Simulation summary

Ca₃AlN₃ [P6₃/m, no. 176] by r²SCAN shifted to the HSE06 gap -> calculated E_onset − Eg 0.43 eV, optical absorption edge at 10 μm⁻¹ (direct transitions only) 2.92 eV, direct-transition absorption coefficient α(589 nm) 0.00 per μm, ideal solar cell efficiency η (thickness L = 0.5 μm, direct absorption) 14.4 %
Fe3CoAs4 [Pm] by DFT-r2SCAN (remark: metallic, and in good metals electrons carry most of the heat) -> bulk/shear modulus ratio 1.16, speed of sound (longitudinal) 5.08 km s⁻¹, transverse speed of sound 3.22 km s⁻¹, mean sound speed 3.54 km s⁻¹, Debye temperature TD 438 K, minimum lattice thermal conductivity κ_min 1.1 W m-1 K-1
BaEu(OH)2Cl2 [P3m1] by DFT-r2SCAN -> shortest O–H bond length 0.97 Å, shortest Eu–O bond length 2.54 Å, shortest Ba–O bond length 2.59 Å, shortest H–Cl bond length 2.87 Å
LaIr2GaSi [I4mm] by DFT-r2SCAN -> Fermi-level DOS including spin-orbit effects 0.45 per eV per atom
Hf₃CuZn₂ [P4/mmm, no. 123] by DFT-r2SCAN -> unscreened plasma frequency 3.09 eV, root-mean-square Fermi velocity 2.81 ×10⁵ m/s, ρλ 16.5 ×10⁻¹⁶ Ω m², minimum plasma frequency 2.96 eV, largest principal plasma frequency 3.16 eV, product of bulk resistivity and mean free path (ρ0λ) along the optimal axis 16.4 ×10⁻¹⁶ Ω m²
Y₆Ge₂C [P2₁/c, no. 14] by DFT-r2SCAN -> 4d-projected electron count per Y site in the occupied bands 1.9, normalized first moment of the occupied Y 4d projected density of states about EF -1.87 eV, 4s-projected electron count per Ge site in the occupied bands 1.4, normalized first moment of the occupied Ge 4s projected density of states about EF -8.51 eV, 4p-projected electron count per Ge site in the occupied bands 3.3, normalized first moment of the occupied Ge 4p projected density of states about EF -2.26 eV
Ti₃Mn₂Ge₃ [P6₃/mcm, no. 193] by DFT-r2SCAN -> avg. Bader charge (Ti) 1.13 e, avg. Bader charge (Mn) 0.40 e, avg. Bader charge (Ge) -1.40 e
Y₄Pd₂Cu [R3̄m, no. 166] by DFT-r2SCAN -> average volume per atom 23.9 Å³ per atom
SrLa₂AlO [P4/mmm, no. 123] by r²SCAN+rVV10 -> average volume per atom 25.7 Å³ per atom
Ba₂CaCr₂O₆ [I4/mmm, no. 139] by r²SCAN+U -> mean Bader atomic volume of barium 22.4 Å3, mean Bader atomic volume of calcium 11.4 Å3, mean Bader atomic volume of chromium 8.9 Å3, mean Bader atomic volume of oxygen 13.5 Å3
Cs2InVI6 [C2/m] by r²SCAN+U+rVV10 -> Vzz(Cs) -0.55 ×10²¹ V/m², η of the EFG at Cs 0.69, magnitude of the Cs quadrupole coupling constant 0.046 MHz, highest nuclear quadrupole resonance frequency of cesium 0.009 MHz, Vzz(In) -0.62 ×10²¹ V/m², η of the EFG at In 0.93
KLiNpSe₃ [P2₁/m, no. 11] by r²SCAN+rVV10 -> ΔE to next VB (same spin) 0.05 eV